Calculated properties

We ran DFT-PBEsol on rhombohedral ScZrBeAl3 intermetallic [R-3m] and found that its logarithmic mean energy of the phonons that couple is 25.8 meV, its London penetration depth without defects is 87 nm, its coherence length without defects is 1096 nm and its product of λ and the phonons' mean square energy is 318 meV².
When CsCl-type ThBi is calculated with DFT-PBEsol, the logarithmic mean energy of the phonons that couple is 6.3 meV, the London penetration depth without defects is 65 nm, the coherence length without defects is 88 nm, the spread of the superconducting gap over the Fermi surface is 86 % and the product of λ and the phonons' mean square energy is 47 meV².
We ran DFT-PBEsol on tetragonal titanium niobium boride (Ti2NbB2) [P4/mbm] and found that its logarithmic mean energy of the phonons that couple is 29.6 meV, its London penetration depth without defects is 53 nm, its coherence length without defects is 90 nm, its spread of the superconducting gap over the Fermi surface is 42 % and its product of λ and the phonons' mean square energy is 718 meV².
When cubic IrHg4 intermetallic [Im-3m] is calculated with DFT-PBEsol, the logarithmic mean energy of the phonons that couple is 6.5 meV, the London penetration depth without defects is 68 nm, the coherence length without defects is 521 nm and the product of λ and the phonons' mean square energy is 38 meV².
When trigonal Sc3BN [P3m1] is calculated with DFT-PBEsol, the logarithmic mean energy of the phonons that couple is 18.8 meV, the London penetration depth without defects is 95 nm, the coherence length without defects is 124 nm, the spread of the superconducting gap over the Fermi surface is 62 % and the product of λ and the phonons' mean square energy is 478 meV².
We ran DFT-r2SCAN on AuCu3-type ThSn3 and found that its logarithmic mean energy of the phonons that couple is 8.1 meV, its London penetration depth without defects in r2SCAN is 36 nm, its coherence length without defects in r2SCAN is 225 nm, its spread of the superconducting gap over the Fermi surface in r2SCAN is 34 % and its product of λ and the phonons' mean square energy in r2SCAN is 74 meV².
When hexagonal RaPdHg intermetallic [P-62m] is calculated with DFT-PBEsol, the logarithmic mean energy of the phonons that couple is 6.2 meV, the London penetration depth without defects is 67 nm, the coherence length without defects is 2870 nm and the product of λ and the phonons' mean square energy is 22 meV².
We ran DFT-PBEsol on CuTe2 [Pnnm] and found that its logarithmic mean energy of the phonons that couple is 8.0 meV, its London penetration depth without defects is 53 nm, its coherence length without defects is 348 nm, its spread of the superconducting gap over the Fermi surface is 60 % and its product of λ and the phonons' mean square energy is 66 meV².
We ran DFT-PBEsol on rhombohedral InPb3 intermetallic [R-3m] and found that its logarithmic mean energy of the phonons that couple is 5.2 meV, its London penetration depth without defects is 33 nm, its coherence length without defects is 163 nm, its spread of the superconducting gap over the Fermi surface is 30 % and its product of λ and the phonons' mean square energy is 44 meV².
When tetragonal TiCuAl2 intermetallic [P4/mmm] is calculated with DFT-PBEsol, the logarithmic mean energy of the phonons that couple is 21.0 meV and the product of λ and the phonons' mean square energy is 162 meV².
We ran DFT-PBEsol on MoReRh2 [P4/mmm] and found that its logarithmic mean energy of the phonons that couple is 18.1 meV, its London penetration depth without defects is 38 nm, its coherence length without defects is 105 nm, its spread of the superconducting gap over the Fermi surface is 63 % and its product of λ and the phonons' mean square energy is 246 meV².
When tetragonal Y2ON [I4_1/amd] is calculated with DFT-r2SCAN, the logarithmic mean energy of the phonons that couple is 34.0 meV, the London penetration depth without defects in r2SCAN is 40 nm, the coherence length without defects in r2SCAN is 958 nm and the product of λ and the phonons' mean square energy in r2SCAN is 629 meV².
We ran DFT-PBEsol on tetragonal calcium palladium arsenide (CaPd2As2) [I4/mmm] and found that its logarithmic mean energy of the phonons that couple is 8.4 meV, its London penetration depth without defects is 50 nm, its coherence length without defects is 572 nm, its spread of the superconducting gap over the Fermi surface is 72 % and its product of λ and the phonons' mean square energy is 88 meV².
We ran DFT-PBEsol on monoclinic titanium niobium copper germanide (TiNb3CuGe) [C2] and found that its logarithmic mean energy of the phonons that couple is 17.4 meV, its London penetration depth without defects is 79 nm, its coherence length without defects is 697 nm and its product of λ and the phonons' mean square energy is 159 meV².
When Ti2Re [P-3m1] is calculated with DFT-PBEsol, the logarithmic mean energy of the phonons that couple is 20.7 meV, the London penetration depth without defects is 51 nm, the coherence length without defects is 791 nm and the product of λ and the phonons' mean square energy is 244 meV².
We ran DFT-PBEsol on cubic ScMg3 intermetallic [Fm-3m] and found that its logarithmic mean energy of the phonons that couple is 17.8 meV and its product of λ and the phonons' mean square energy is 99 meV².
We ran DFT-PBEsol on Ba2SnSb2 [Immm] and found that its logarithmic mean energy of the phonons that couple is 8.2 meV, its London penetration depth without defects is 82 nm, its coherence length without defects is 147 nm, its spread of the superconducting gap over the Fermi surface is 35 % and its product of λ and the phonons' mean square energy is 64 meV².
We ran DFT-PBEsol on hexagonal PdPt2 intermetallic [P6_3/mmc] and found that its logarithmic mean energy of the phonons that couple is 12.1 meV, its London penetration depth without defects is 37 nm, its coherence length without defects is 707 nm and its product of λ and the phonons' mean square energy is 88 meV².
We ran DFT-r2SCAN on hexagonal technetium ruthenium carbide (Tc2RuC) [P-6m2] and found that its logarithmic mean energy of the phonons that couple is 30.4 meV, its London penetration depth without defects in r2SCAN is 37 nm, its coherence length without defects in r2SCAN is 605 nm, its spread of the superconducting gap over the Fermi surface in r2SCAN is 33 % and its product of λ and the phonons' mean square energy in r2SCAN is 649 meV².
When orthorhombic yttrium germanide (YGe) [Pnma] is calculated with DFT-PBEsol, the logarithmic mean energy of the phonons that couple is 17.4 meV and the product of λ and the phonons' mean square energy is 97 meV².
When half-Heusler LiAuSb is calculated with DFT-PBEsol, the logarithmic mean energy of the phonons that couple is 10.1 meV, the London penetration depth without defects is 37 nm, the coherence length without defects is 3471 nm and the product of λ and the phonons' mean square energy is 117 meV².
We ran DFT-PBEsol on Li2ZnB2 [R-3m] and found that its logarithmic mean energy of the phonons that couple is 11.1 meV, its London penetration depth without defects is 49 nm, its coherence length without defects is 47 nm, its spread of the superconducting gap over the Fermi surface is 96 % and its product of λ and the phonons' mean square energy is 1810 meV².
When rhombohedral RaBaPt intermetallic [R3m] is calculated with DFT-PBEsol, the logarithmic mean energy of the phonons that couple is 5.9 meV and the product of λ and the phonons' mean square energy is 7 meV².
We ran DFT-PBEsol on tetragonal palladium gold hydride (Pd2AuH2) [I4/mmm] and found that its logarithmic mean energy of the phonons that couple is 21.0 meV, its London penetration depth without defects is 46 nm, its coherence length without defects is 48 nm, its spread of the superconducting gap over the Fermi surface is 97 % and its product of λ and the phonons' mean square energy is 1206 meV².
We ran DFT-r2SCAN on tetragonal zirconium copper silicide (ZrCuSi2) [P4/nmm] and found that its logarithmic mean energy of the phonons that couple is 25.7 meV, its London penetration depth without defects in r2SCAN is 54 nm, its coherence length without defects in r2SCAN is 1747 nm and its product of λ and the phonons' mean square energy in r2SCAN is 329 meV².
When orthorhombic Ba2Al2GeSi [Imm2] is calculated with DFT-PBEsol, the logarithmic mean energy of the phonons that couple is 9.1 meV, the London penetration depth without defects is 82 nm, the coherence length without defects is 50 nm, the spread of the superconducting gap over the Fermi surface is 33 % and the product of λ and the phonons' mean square energy is 162 meV².
When rhombohedral Th2SnPo [R-3m] is calculated with DFT-PBEsol, the logarithmic mean energy of the phonons that couple is 7.1 meV and the product of λ and the phonons' mean square energy is 30 meV².
We ran DFT-PBEsol on cubic LuYRh2 intermetallic [Fm-3m] and found that its logarithmic mean energy of the phonons that couple is 10.4 meV and its product of λ and the phonons' mean square energy is 17 meV².
We ran DFT-PBEsol on Li5InB4 [P2/m] and found that its logarithmic mean energy of the phonons that couple is 31.3 meV, its London penetration depth without defects is 50 nm, its coherence length without defects is 455 nm, its spread of the superconducting gap over the Fermi surface is 252 % and its product of λ and the phonons' mean square energy is 1550 meV².
We ran DFT-PBEsol on tetragonal La2YGa2 intermetallic [P4/mbm] and found that its logarithmic mean energy of the phonons that couple is 9.2 meV, its London penetration depth without defects is 90 nm, its coherence length without defects is 79 nm, its spread of the superconducting gap over the Fermi surface is 18 % and its product of λ and the phonons' mean square energy is 80 meV².
When cubic La6ScTl intermetallic [Fm-3m] is calculated with DFT-PBEsol, the logarithmic mean energy of the phonons that couple is 7.0 meV, the London penetration depth without defects is 81 nm, the coherence length without defects is 71 nm, the spread of the superconducting gap over the Fermi surface is 20 % and the product of λ and the phonons' mean square energy is 56 meV².
When AcAuHg [P-6m2] is calculated with DFT-PBEsol, the logarithmic mean energy of the phonons that couple is 5.5 meV, the London penetration depth without defects is 49 nm, the coherence length without defects is 2326 nm and the product of λ and the phonons' mean square energy is 27 meV².